Within optB88-vdW on rev-vdW-DF2 geometries, an ordered monolayer of the thiol C11H24OS (R-SH → RS* + ½ H2, R = 11-hydroxyundecyl) on clean Al(111) (packing density 4.15 molecules/nm², 2 per supercell) (remark: this kind of calculation missed its lab check; such changes were mostly too negative; noisy by about 0.05 eV; a thicker slab binds a little more weakly) is found to have a change in work function on coating of -0.92 eV. Within r²SCAN+rVV10 on rev-vdW-DF2 geometries, an ordered monolayer of the amine C10H6F17N (R-NH2 → RNH2*, R = 1H,1H,2H,2H-perfluorodecyl) on bare MgO(100) surface (packing density 3.79 molecules/nm², 2 per supercell) (remark: this kind of calculation missed its lab check; such changes were mostly too negative) is found to have a change in work function on coating (the step in the vacuum level, with no band bending) of -0.41 eV. Within rev-vdW-DF2, an ordered monolayer of the carboxylic acid C5H10O2 (R-COOH → RCOO* + ½ H2, R = butyl) on clean Pd(111) (packing density 3.81 molecules/nm², 1 per supercell) (remark: this kind of calculation missed its lab check; r2SCAN+rVV10's magnetism here may be an artefact; such changes were mostly too negative) is found to have a change in work function on coating of -0.95 eV. Within rev-vdW-DF2, an ordered monolayer of the alcohol C4H10O (R-OH → RO* + H*, R = butyl, H* on a surface anion) on bare tetragonal SrTiO3(001), TiO2-ended (packing density 4.95 molecules/nm², 3 per supercell) (remark: this kind of calculation missed its lab check; such changes were mostly too negative; protons moved, so the layer isn't quite the equation's product) is found to have a change in work function on coating (the step in the vacuum level, with no band bending) of -1.27 eV. Within optB88-vdW on rev-vdW-DF2 geometries, an ordered monolayer of the carboxylic acid C11H5F17O2 (R-COOH → RCOO* + ½ H2, R = 1H,1H,2H,2H-perfluorodecyl) on bare Ag(111) (2.78 molecules per nm², 1 per cell) (remark: this kind of calculation missed its lab check; such changes were mostly too negative; noisy by about 0.05 eV) is found to have a change in work function on coating of 1.29 eV. Within r²SCAN+rVV10 on rev-vdW-DF2 geometries, an ordered monolayer of the amine C6H7N (R-NH2 → RNH2*, R = phenyl) on clean Ir(111) (packing density 5.24 molecules/nm², 2 per supercell) (remark: this kind of calculation missed its lab check; such changes were mostly too negative; not every molecule is bonded to the surface) is found to have a change in work function on coating of -2.23 eV. An ordered monolayer of the alcohol C10H5F17O (R-OH → RO* + ½ H2, R = 1H,1H,2H,2H-perfluorodecyl) on clean Ru(0001) (packing density 2.65 molecules/nm², 1 per supercell) was studied in r²SCAN+rVV10 on rev-vdW-DF2 geometries (remark: this kind of calculation missed its lab check; such changes were mostly too negative), where its change in work function on coating equals -0.70 eV. Within BEEF-vdW on rev-vdW-DF2 geometries, an ordered monolayer of the carboxylic acid C7H6O2 (R-COOH → RCOO* + H*, R = phenyl, H* on a surface anion) on bare AlN(10-10) (4.32 molecules per nm², 2 per cell) (remark: this kind of calculation missed its lab check; such changes were mostly too negative) is found to have a change in work function on coating (the step in the vacuum level, with no band bending) of -1.18 eV. Within optB88-vdW on rev-vdW-DF2 geometries, an ordered monolayer of the thiol C11H25NS (R-SH → RS* + ½ H2, R = 11-aminoundecyl) on bare W(110) (4.72 molecules per nm², 1 per cell) (remark: this kind of calculation missed its lab check; such changes were mostly too negative; noisy by about 0.05 eV) is found to have a change in work function on coating of -3.00 eV. An ordered monolayer of the thiol C18H38S (R-SH → RS* + ½ H2, R = octadecyl) on bare RuAl(110) surface (packing density 3.99 molecules/nm², 1 per supercell) was studied in BEEF-vdW on rev-vdW-DF2 geometries (remark: this kind of calculation missed its lab check; r2SCAN+rVV10's magnetism here may be an artefact; such changes were mostly too negative), where its change in work function on coating equals -1.12 eV. Within optB88-vdW on rev-vdW-DF2 geometries, an ordered monolayer of the sulfonic acid C18H38O3S (R-SO3H → RSO3* + H*, R = octadecyl, H* on a surface anion) on clean rutile GeO2 (110) surface (packing density 3.74 molecules/nm², 2 per supercell) (remark: this kind of calculation missed its lab check; sensitive to the slab's thickness; such changes were mostly too negative) is found to have a change in work function on coating (the step in the vacuum level, with no band bending) of -1.23 eV. An ordered monolayer of the carboxylic acid C13H26O2 (R-COOH → RCOO* + ½ H2, R = dodecyl) on bare TiC(100) surface (packing density 4.29 molecules/nm², 2 per supercell) was studied in r²SCAN+rVV10 on rev-vdW-DF2 geometries (remark: this kind of calculation missed its lab check; such changes were mostly too negative), where its change in work function on coating equals -0.48 eV. Within r²SCAN+rVV10 on rev-vdW-DF2 geometries, an ordered monolayer of the carboxylic acid C7H5F9O2 (R-COOH → RCOO* + H*, R = 1H,1H,2H,2H-perfluorohexyl, H* on a surface anion) on pristine (101) face of TiO2 in the anatase structure (packing density 2.07 molecules/nm², 2 per supercell) (remark: this kind of calculation missed its lab check; such changes were mostly too negative) is found to have a change in work function on coating (the step in the vacuum level, with no band bending) of -0.44 eV. An ordered monolayer of the carboxylic acid C7H6O2 (R-COOH → RCOO* + ½ H2, R = phenyl) on clean Ti(0001) (packing density 4.49 molecules/nm², 2 per supercell) was studied in optB88-vdW on rev-vdW-DF2 geometries (remark: this kind of calculation missed its lab check; r2SCAN+rVV10's magnetism here may be an artefact; such changes were mostly too negative; noisy by about 0.05 eV; a carboxylate has bent over, and binds through its carbon too; without spin, though the layer may be magnetic), where its change in work function on coating equals -1.27 eV. Within optB88-vdW on rev-vdW-DF2 geometries, an ordered monolayer of the amine C18H39N (R-NH2 → RNH2*, R = octadecyl) on bare RuO2(110) surface (packing density 3.4 molecules/nm², 2 per supercell) (remark: this kind of calculation missed its lab check; r2SCAN+rVV10's magnetism here may be an artefact; such changes were mostly too negative; noisy by about 0.05 eV; without spin, though the layer may be magnetic) is found to have a change in work function on coating of -1.91 eV. An ordered monolayer of the silanetriol C7H10O3Si (O-H* + R-Si(OH)3 → O-Si(OH)2R* + H2O, R = benzyl) on 4H-SiC(0001), with one OH on each top Si atom (3.49 molecules per nm², 2 per cell) was studied in r²SCAN+rVV10 on rev-vdW-DF2 geometries (remark: this kind of calculation missed its lab check; on the hexagonally stacked one of this polytype's two terraces; such changes were mostly too negative; the silanes aren't cross-linked; the uncoated slab has two close forms, which differ in work function), where its change in work function on coating (the step in the vacuum level, with no band bending) equals 0.69 eV. Within optB88-vdW on rev-vdW-DF2 geometries, an ordered monolayer of the carboxylic acid C12H24O2 (R-COOH → RCOO* + ½ H2, R = undecyl) on clean Rh(111) (packing density 4.6 molecules/nm², 2 per supercell) (remark: this kind of calculation missed its lab check; such changes were mostly too negative; noisy by about 0.05 eV) is found to have a change in work function on coating of -1.50 eV. Within r²SCAN+rVV10 on rev-vdW-DF2 geometries, an ordered monolayer of the phosphonic acid C12H27O3P (R-PO(OH)2 → RPO3H* + ½ H2, R = dodecyl) on bare Cu(110) (4.46 molecules per nm², 2 per cell) (remark: this kind of calculation missed its lab check; such changes were mostly too negative; a thicker slab binds a little more weakly) is found to have a change in work function on coating of -0.45 eV. Within r²SCAN+rVV10 on rev-vdW-DF2 geometries, an ordered monolayer of the thiol C4H10S (R-SH → RS* + ½ H2, R = butyl) on pristine tetragonal W2N (001), isostructural with β-Mo2N (packing density 5.46 molecules/nm², 1 per supercell) (remark: this kind of calculation missed its lab check; such changes were mostly too negative) is found to have a change in work function on coating of -0.77 eV. An ordered monolayer of the phosphonic acid C11H25O3P (R-PO(OH)2 → RPO3H* + H*, R = undecyl, H* on a surface anion) on bare rutile SnO2(110) (3.11 molecules per nm², 2 per cell) was studied in optB88-vdW on rev-vdW-DF2 geometries (remark: this kind of calculation missed its lab check; sensitive to the slab's thickness; such changes were mostly too negative; a proton has passed between the heads, so the equation gives their average form), where its change in work function on coating (the step in the vacuum level, with no band bending) equals -1.33 eV. Within rev-vdW-DF2, an ordered monolayer of the carboxylic acid C13H26O2 (R-COOH → RCOO* + ½ H2, R = dodecyl) on adsorbate-free θ-phase TaN(0001) with Ta as the top layer (packing density 3.84 molecules/nm², 2 per supercell) (remark: this kind of calculation missed its lab check; such changes were mostly too negative; a carboxylate has bent over, and binds through its carbon too) is found to have a change in work function on coating of -2.35 eV. Within optB88-vdW on rev-vdW-DF2 geometries, an ordered monolayer of the carboxylic acid C12H22O2 (R-COOH → RCOO* + ½ H2, R = undec-10-enyl) on clean Pt(111) (packing density 4.28 molecules/nm², 2 per supercell) (remark: this kind of calculation missed its lab check; such changes were mostly too negative; noisy by about 0.05 eV) is found to have a change in work function on coating of -1.65 eV. Within rev-vdW-DF2, an ordered monolayer of the amine C8H19N (R-NH2 → RNH2*, R = octyl) on adsorbate-free β-phase Ga2O3(010) (packing density 2.91 molecules/nm², 2 per supercell) (remark: this kind of calculation missed its lab check; such changes were mostly too negative; includes a rearrangement of the surface) is found to have a change in work function on coating (the step in the vacuum level, with no band bending) of -1.65 eV. An ordered monolayer of the phosphonic acid C18H39O3P (R-PO(OH)2 → RPO3H* + H*, R = octadecyl, H* on a surface anion) on pristine m-ZrO2(001) (packing density 3.73 molecules/nm², 1 per supercell) was studied in r²SCAN+rVV10 on rev-vdW-DF2 geometries (remark: this kind of calculation missed its lab check; such changes were mostly too negative; the surface may rebuild to a lower form; includes a rearrangement of the surface), where its change in work function on coating (the step in the vacuum level, with no band bending) equals -1.27 eV. Within BEEF-vdW on rev-vdW-DF2 geometries, an ordered monolayer of the aminosilane C10H16F9NSi (O-H* + R-SiMe2(NMe2) → O-SiMe2R* + HNMe2, R = 1H,1H,2H,2H-perfluorohexyl) on hydroxylated (0001) surface of α-quartz SiO2 (geminal silanols, 9.7 OH/nm²) (packing density 1.95 molecules/nm², 2 per supercell) (remark: this kind of calculation missed its lab check; such changes were mostly too negative) is found to have a change in work function on coating (the step in the vacuum level, with no band bending) of -0.04 eV. Within optB88-vdW on rev-vdW-DF2 geometries, an ordered monolayer of the amine C4H11N (R-NH2 → RNH2*, R = butyl) on clean Nb(110) (packing density 3.72 molecules/nm², 2 per supercell) (remark: this kind of calculation missed its lab check; such changes were mostly too negative; noisy by about 0.05 eV) is found to have a change in work function on coating of -2.35 eV. Within BEEF-vdW on rev-vdW-DF2 geometries, an ordered monolayer of the silanetriol C6H7F9O3Si (O-H* + R-Si(OH)3 → O-Si(OH)2R* + H2O, R = 1H,1H,2H,2H-perfluorohexyl) on β-phase Si3N4(0001) (areal densities: OH 6.0 nm⁻², NH 6.0 nm⁻²) (packing density 2 molecules/nm², 1 per supercell) (remark: this kind of calculation missed its lab check; such changes were mostly too negative; the silanes aren't cross-linked) is found to have a change in work function on coating (the step in the vacuum level, with no band bending) of -1.37 eV. An ordered monolayer of the amine C4H11N (R-NH2 → RNH2*, R = butyl) on clean Ta(110) (packing density 5.21 molecules/nm², 2 per supercell) was studied in rev-vdW-DF2 (remark: this kind of calculation missed its lab check; such changes were mostly too negative), where its change in work function on coating equals -2.98 eV. Within optB88-vdW on rev-vdW-DF2 geometries, an ordered monolayer of the thiol C12H10S (R-SH → RS* + ½ H2, R = biphenyl-4-yl) on bare Co(0001) (4.76 molecules per nm², 2 per cell) (remark: this kind of calculation missed its lab check; such changes were mostly too negative; noisy by about 0.05 eV) is found to have a change in work function on coating of -1.77 eV. An ordered monolayer of the carboxylic acid C7HF5O2 (R-COOH → RCOO* + H*, R = pentafluorophenyl, H* on a surface anion) on bare monoclinic HfO2(-111) (3.44 molecules per nm², 3 per cell) was studied in r²SCAN+rVV10 on rev-vdW-DF2 geometries (remark: this kind of calculation missed its lab check; such changes were mostly too negative), where its change in work function on coating (the step in the vacuum level, with no band bending) equals -0.40 eV. An ordered monolayer of the phosphonic acid C12H27O3P (R-PO(OH)2 → RPO3H* + ½ H2, R = dodecyl) on bare CoSi2(111), ending in a Si-Co-Si trilayer (packing density 3.28 molecules/nm², 2 per supercell) was studied in r²SCAN+rVV10 on rev-vdW-DF2 geometries (remark: this kind of calculation missed its lab check; such changes were mostly too negative), where its change in work function on coating equals -1.25 eV. Within optB88-vdW on rev-vdW-DF2 geometries, an ordered monolayer of the carboxylic acid C3H6O2 (R-COOH → RCOO* + ½ H2, R = ethyl) on clean Au(111) (packing density 4.58 molecules/nm², 1 per supercell) (remark: this kind of calculation missed its lab check; such changes were mostly too negative; noisy by about 0.05 eV; without the herringbone reconstruction) is found to have a change in work function on coating of -0.83 eV.